Calculated properties

Formula; Case; Functional; Remark; net spin moment of the cell at charge +2 [Bohr magnetons]; Nearest-neighbor distance of the H atom, to In, charge state +2 [Å]; Intrinsic atomic orbital charge, H atom, q = +2 [e]
As vacancy with added H near the Al2O3/In-terminated InAs(001) interface; 2.0 Å into the InAs from interface 1, the upper cation-terminated (001) face of InAs against Al2O3; HSE06; "one site in one model; its depth differs with its charge"; 0.00; 2.027; -0.18